Simulation summary

Formula & Space group & System & Method & Remark & Result \\
\hline
UAuGa & P6$_3$/mmc & - & DFT (PBEsol) & - & lowest optical phonon at the zone centre (negative if imaginary) 76.12 cm⁻¹ \\
HgMoO4 & P2/c & - & DFT (PBEsol) & - & lowest optical phonon at the zone centre (negative if imaginary) 56.75 cm⁻¹; mean electronic relative permittivity 6.977; onset of strong absorption (10 per μm) 2.400 eV; refractive index at 589 nm 3.307; extinction coefficient at 589 nm 0.181; refractive index at 193 nm 1.748 \\
α-NbO$_2$ & I4$_1$/a & under 3 GPa pressure & hybrid DFT (HSE06) & - & lowest optical phonon at the zone centre (negative if imaginary) 73.34 cm⁻¹ \\
Cu$_2$PbSe$_2$Te & Imm2 & - & PET-OMat-S (machine-learned potential) & - & lowest optical phonon at the zone centre (negative if imaginary) 33.66 cm⁻¹ \\
PtNi$_2$Ga & I$\bar{4}$m2 & - & MACE-MPA-0 (machine-learned potential) & - & lowest optical phonon at the zone centre (negative if imaginary) 113.3 cm⁻¹ \\
LiNbRuGe & F-43m & - & PET-OMat-S+D3(BJ) (machine-learned potential) & - & lowest optical phonon at the zone centre (negative if imaginary) 201.4 cm⁻¹ \\
CrFe$_2$Ni$_5$ & I4/mmm & - & DFT (PBEsol) & doubtful & lowest optical phonon at the zone centre (negative if imaginary) 125.3 cm⁻¹ \\
Ba$_2$Co$_3$P$_3$ & Immm & - & MACE-MPA-0 (machine-learned potential) & - & lowest optical phonon at the zone centre (negative if imaginary) 25.43 cm⁻¹ \\
BaCa$_5$O$_6$ & C2/m & - & rigid-ion Morse (force field) & - & lowest optical phonon at the zone centre (negative if imaginary) 123.3 cm⁻¹ \\
Hg3SeTe2 & I-4m2 & - & PET-OMat-S (machine-learned potential) & - & lowest optical phonon at the zone centre (negative if imaginary) 24.64 cm⁻¹ \\
LaSb & P4/mmm & using the PuSb cell parameters & DFT (r2SCAN) & - & lowest optical phonon at the zone centre (negative if imaginary) 96.61 cm⁻¹ \\
Pd2CuIn2 & I4/mmm & - & PET-OMat-S (machine-learned potential) & - & lowest optical phonon at the zone centre (negative if imaginary) 66.13 cm⁻¹ \\
SrMgSn$_2$O$_6$ & R3 & - & MACE-MPA-0 (machine-learned potential) & - & lowest optical phonon at the zone centre (negative if imaginary) 126.4 cm⁻¹ \\
Pd$_2$NiGe$_4$ & R$\bar{3}$m & - & DFT (PBEsol) & - & lowest optical phonon at the zone centre (negative if imaginary) 59.91 cm⁻¹ \\
Ti$_2$SiN & R$\bar{3}$m & - & PET-MAD-S 1.6 (machine-learned potential) & - & lowest optical phonon at the zone centre (negative if imaginary) 216.5 cm⁻¹ \\
CuGa$_2$Te$_4$ & I$\bar{4}$2m & relaxed from the Fmm2 structure & PET-OMAD-S (machine-learned potential) & - & lowest optical phonon at the zone centre (negative if imaginary) 59.81 cm⁻¹ \\
Co$_2$Pt$_2$PdMn$_2$Ni & C2/m & - & PET-OMat-S (machine-learned potential) & - & lowest optical phonon at the zone centre (negative if imaginary) 81.25 cm⁻¹ \\
ordered In$_{0.75}$Ga$_{0.125}$Al$_{0.125}$N & P3m1 & - & PET-OMat-S (machine-learned potential) & - & lowest optical phonon at the zone centre (negative if imaginary) 79.01 cm⁻¹ \\
Gd$_3$Co$_2$Zn & P4/mmm & - & DFT (PBEsol) & doubtful & lowest optical phonon at the zone centre (negative if imaginary) 43.64 cm⁻¹ \\
Ru$_3$Ge & Pm$\bar{3}$m & - & DFT (PBEsol) & - & lowest optical phonon at the zone centre (negative if imaginary) -89.03 cm⁻¹ \\
Mg$_3$Hg$_3$S$_4$Se$_2$ & P3m1 & - & DFT (r2SCAN) & - & lowest optical phonon at the zone centre (negative if imaginary) 18.05 cm⁻¹ \\
Sc$_3$Co$_4$Cu & R$\bar{3}$m & - & SevenNet-0 (machine-learned potential) & - & lowest optical phonon at the zone centre (negative if imaginary) 83.40 cm⁻¹ \\
SF6 & Im-3m & at 6 GPa & MACE-MPA-0+D3(BJ) (machine-learned potential) & - & lowest optical phonon at the zone centre (negative if imaginary) -72.91 cm⁻¹ \\
BaNiCu$_2$ & R$\bar{3}$m & - & PET-OMat-S (machine-learned potential) & - & lowest optical phonon at the zone centre (negative if imaginary) 48.12 cm⁻¹ \\